compound; space group; system; functional; remark; result
CaYSb; P4/nmm; on the lattice of CaScSb; HSE12s; -; calculated band gap 0.0 eV
Ag2HgSbTe4; I-42m; -; r2SCAN; without LO-TO splitting; highest phonon wavenumber at q = 0 (without LO–TO splitting) 151 1/cm
Zr3NbN2; Amm2; -; PET-MAD-S 1.6 (machine-learned potential); -; "G_H 101.2 GPa; Hill-averaged Young's modulus 255.2 GPa; polycrystalline Poisson's ratio ν (Hill average) 0.260; isotropic aggregate V_P 6.643 km s⁻¹; isotropic aggregate V_S 3.781 km s⁻¹; θ_D^el 502.7 K"
Sc2Si4O11; P-1; on the lattice of Al2Si4O11; GW (G0W0@r2SCAN); -; calculated min. direct gap 7.361 eV
La6Cu3Ni; Amm2; -0.5% uniaxial strain along [010]; PBEsol; -; cell volume per atom 25 Å3/atom
TlBiCl6; P312; on the lattice of InBiCl6; mTASK; -; calculated band gap 2.9 eV
TaW5; P-3m1; -; SG4; -; ΔH_f -0.1 eV/atom
KNaMg2Bi2; P4mm; -; GW (G0W0@r2SCAN); -; calculated band gap 1.0 eV
RbBrF2; P6_3/mmc; -2% biaxial strain in the (0001) plane; HISS; -; cell volume per atom 27 Å3/atom
TiZrMoSi6; P2; -; PBEsol; -; "minimum optical phonon frequency ω_min at the Γ point (imaginary modes negative) 127.3 1/cm; total EPC strength λ 0.235; electron mean free path at 300 K 13.49 nm"
V5Fe; Cmmm; -; HSE06; without LO-TO splitting; highest phonon wavenumber at q = 0 (without LO–TO splitting) 343 1/cm
Ca2PtH4; I4/mmm; -; BEEF-vdW; -; minimum optical phonon frequency ω_min at the Γ point (imaginary modes negative) 106.5 1/cm
Pb3CdS2Se2; R-3m; -; LDA; -; cell volume per atom 24 Å3/atom
ZrCdCu; P-6m2; -; r2SCAN+rVV10; -; cell volume per atom 18 Å3/atom
AgCd2GaTe4; I-42m; -; LDA; -; calculated band gap 0.3 eV
CaCd3O4; Pm-3m; -; MACE-MPA-0 (machine-learned potential); -; enthalpy of mixing ΔH_mix from the Fm-3m end members CaO and CdO -10.9 meV/atom
Hg5Se2Te3; I-4m2; -; PET-OMAD-S (machine-learned potential); -; bulk modulus 44 GPa
HfTaAu; P4/nmm; -; r2SCAN; -; "density of states N(E) averaged over approximately E_F ± 0.2 eV 0.713 states/eV per atom; ħω_p (directional average) 4.322 eV; Drude plasma frequency for light polarized in the basal plane 4.831 eV; Drude ħω_p (c-axis component) 3.061 eV; direction-averaged ρλ 11.55 10⁻¹⁶ Ω m²; product of resistivity and electron mean free path in the ab plane 9.145 10⁻¹⁶ Ω m²"
Ta3CuZn2; P4/mmm; -; r2SCAN; without LO-TO splitting; highest phonon wavenumber at q = 0 (without LO–TO splitting) 232 1/cm
Ga3Al2Bi5; I-4m2; -; vdW-DF2; -; cell volume per atom 37 Å3/atom
YPt2Cu3; Imm2; -; PBEsol; -; "density of states N(E) averaged over approximately E_F ± 0.2 eV 0.245 states/eV per atom; G_H 58.45 GPa; Hill-averaged Young's modulus 155.6 GPa; ħω_p (directional average) 3.593 eV; direction-averaged ρλ 22.91 10⁻¹⁶ Ω m²; polycrystalline Poisson's ratio ν (Hill average) 0.331"
HfTiN2S; I4mm; +1% biaxial strain in the (001) plane; LDA; -; cell volume per atom 18 Å3/atom
CdHg2ZnTe4; Pm; -; Stillinger-Weber (force field); -; "isotropic aggregate V_S 1.569 km s⁻¹; θ_D^el 164.4 K"
In2CoSn; P6_3/mmc; -; MACE-MPA-0 (machine-learned potential); -; minimum optical phonon frequency ω_min at the Γ point (imaginary modes negative) 38.25 1/cm
ReB2; R-3m; -; HSE06; -; calculated band gap 0.0 eV
Al3BAs4; R3m; -; PBEsol; -; calculated band gap 0.4 eV
NaLiZnSiSe4; Pc; -; r2SCAN; without LO-TO splitting; highest phonon wavenumber at q = 0 (without LO–TO splitting) 433 1/cm
Sn3ZnSe4; Amm2; on the lattice of Cd3ZnSe4; HSE06; -; density of states N(E) averaged over approximately E_F ± 0.2 eV 0.149 states/eV per atom
FeAl; Imma; at 6 GPa; PBEsol; without LO-TO splitting; highest phonon wavenumber at q = 0 (without LO–TO splitting) 427 1/cm
MgLu2IrO6; R-3; on the lattice of MgLu2CoO6; r2SCAN; -; calculated band gap 0.0 eV
CuAg2C3N3Se2S; Cm; -; PBEsol; -; "hole effective mass (harmonic mean over directions) 0.577 mₑ; G_H 8.96 GPa; Hill-averaged Young's modulus 24.83 GPa; highest Γ-point phonon frequency of the simulation cell 2189 1/cm; enthalpy of mixing ΔH_mix from the Cm end members CuAg2C3N3S3 and CuAg2C3N3Se3 1.898 meV/atom; polycrystalline Poisson's ratio ν (Hill average) 0.385"
SrMg2H6; P-31m; -0.75% biaxial strain in the (11-20) plane; optPBE-vdW; -; "ΔE vs. the undeformed cell 0.406 meV/atom; average of the two in-plane principal stresses (tension taken as positive) -0.519 GPa"